Calculated properties

We ran rev-vdW-DF2 on Pt2Si3 (P63/mmc) (remark: has imaginary modes) and found that its d_min(Pt-Pt) is 2.732 Å, its closest Pt-Si contact is 2.431 Å and its d_min(Si-Si) is 2.769 Å.
We ran rev-vdW-DF2 on L10 PtZn and found that its d_min(Pt-Pt) is 2.866 Å, its closest Pt-Zn contact is 2.679 Å and its d_min(Zn-Zn) is 2.866 Å.
When Pt6Si5 (P21/m) is calculated with rev-vdW-DF2, the d_min(Pt-Pt) is 2.749 Å, the closest Pt-Si contact is 2.347 Å and the d_min(Si-Si) is 2.835 Å.
When Pt3Si (C2/m) is calculated with rev-vdW-DF2, the d_min(Pt-Pt) is 2.786 Å, the closest Pt-Si contact is 2.354 Å and the d_min(Si-Si) is 3.371 Å.
We ran DFT-r2SCAN on diplatinum silicide (Pt2Si) (I4/mmm) (tensile axis ∥ [110], all other σij = 0) and found that its minimum Pt–Pt distance at maximum stress among atoms that are neighbors in the unstrained crystal is 2.79 Å, its longest Pt–Pt bond length at peak stress (bonds as defined in the unstrained crystal) is 2.94 Å, its d_min(Pt–Si) at peak stress (neighbor pairs of the unstrained lattice) is 2.48 Å and its max. Pt-Si interatomic distance at max. stress (zero-strain neighbor list) is 2.48 Å.